According to DFT-HSE06, SrLi2GeSe4 [#121] (at 0.5 GPa) has a calculated band gap of 2.26 eV.